Computed values

HSE06 on r2SCAN+rVV10 geometries run on monoclinic P21/c HfO2, clamped to the polar phase's (001) plane at +1% biaxial strain, in its own lowest orientation (remark: not checked against measurements) finished: ΔE_HOMO relative to the polar Pca2_1 film, aligned at the anions = -0.03 eV, anion-aligned conduction band edge, with the polar Pca21 film's conduction band edge as zero = -0.40 eV